| crystal | theory | remark | result |
|---|---|---|---|
| a single Ir adatom on Cu(111) under 3% of biaxial compression | transition-state theory on RPBE with r2SCAN+rVV10's prefactor | not checked against measurements | rate per path of hopping in the easiest direction (25 °C) 3.5e+10 s⁻¹; rate per path of hopping in the easiest direction (100 °C) 7.8e+10 s⁻¹ |
| a single Cu adatom on Ru(0001) with Ti in a quarter of its top layer | transition-state theory on r2SCAN+rVV10 | not checked against measurements; the added element's arrangement is assumed | rate per path of hopping in the easiest direction (25 °C) 210000 s⁻¹; rate per path of hopping in the easiest direction (100 °C) 5.4e+06 s⁻¹; rate per path of hopping in the easiest direction (250 °C) 2.2e+08 s⁻¹; rate per path of hopping in the easiest direction (400 °C) 1.7e+09 s⁻¹ |